* Na2HgBi intermetallic [Cmcm]: HSE volume 29.0 Å³/atom
* Ga3PAs2 [Imm2]: GGA-PBEsol shear modulus (Hill average) 46.45 GPa, Young's modulus (Hill average) 115.3 GPa, Poisson's ratio (Hill average) 0.241, Vickers hardness (empirical estimate) 7.014 GPa, longitudinal speed of sound in a polycrystal 5.242 km/s
* hafnium zirconium gallium nitride (Hf5ZrGa2N2) [Amm2], constrained to the ZrV5Ga2N2 lattice: rev-vdW-DF2 theoretical band gap 0.00 eV
* Ga2TeS [P63mc], pressurized to 2 GPa: HSE06+D3 lowest optical phonon at the zone centre (negative if imaginary) 17.62 cm⁻¹
* Mg5CdS2Se2Te2 [P1], on the lattice of Mg5ZnS2Se2Te2: GGA-PBEsol theoretical smallest direct gap 1.782 eV
* TiPdIn [P63/mmc]: MACE-MPA-0 (machine-learned potential) volume 17.5 Å³/atom
* PdCuZn2 [P4/mmm]: AM05 lowest optical phonon at the zone centre (negative if imaginary) 120.2 cm⁻¹
* dirubidium manganese tetrafluoride [I4/mmm]: r²SCAN (remark: not the ground state) volume 17.7 Å³/atom
* cadmium magnesium selenide (CdMg2Se3) [Immm]: SG4 (remark: without LO-TO splitting) top optical phonon 237 cm-1
* magnesium aluminum selenide (MgAl2Se4) [R-3m]: vdW-DF3-opt2 lowest optical phonon at the zone centre (negative if imaginary) 39.76 cm⁻¹
* MnP-type nickel monosilicide [Pnma], -2% [001] uniaxial strain: r²SCAN electron-phonon coupling constant λ 0.211, electrons' mean free path at 300 K 15.85 nm
* La4PtIn3 [Pmm2]: vdW-DF2 energy of formation -0.63 eV/atom
* Ga2SiS [I-42d], -1% uniaxial strain along [100]: DD-RSH-CAM (remark: doubtful: the step to a band edge, which was taken from another method's bands, may not hold here) theoretical band gap 2.09 eV
* WRh3 intermetallic [Pm-3m]: vdW-DF3-opt2 energy of formation -0.24 eV/atom
* AsNO [Cc]: B1WC theoretical smallest direct gap 4.673 eV
* niobium(II) sulfide [Cm]: r²SCAN density of states within about 0.2 eV of the Fermi level 0.249 states/eV per atom, mean Fermi velocity 2.331 10⁵ m/s
* cobalt platinum silicide (Co3PtSi8) [Pm-3m]: HSE energy of formation -0.37 eV/atom
* ScSbSe [P4/nmm]: PET-OMat-S (machine-learned potential) volume 24.3 Å³/atom
* La2Ni2Zn intermetallic [Immm]: BLYP density of states within about 0.2 eV of the Fermi level 0.848 states/eV per atom
* BaAuSn3 intermetallic [I4mm]: HSE energy of formation -0.54 eV/atom
* In4Ga2P3Sb3 [Pmm2]: r²SCAN+D4 theoretical smallest direct gap 0.147 eV
* Si4Se7S [P3m1]: PET-OMat-S+D3(BJ) (machine-learned potential) bulk modulus 49 GPa
* SrCaCdAsSb [Cmc21], +2% [100] uniaxial strain: MACE-MPA-0 (machine-learned potential) volume 29.7 Å³/atom
* Hg3Zn2Te5 [Imm2]: Stillinger-Weber (force field) volume 31.5 Å³/atom